First-principles data

* rubidium lanthanum nickel oxide RbLaNiO$_3$ (Imm2), at 2 GPa: MACE-MPA-0 (machine-learned potential) atomic volume 15.7 Å³ per atom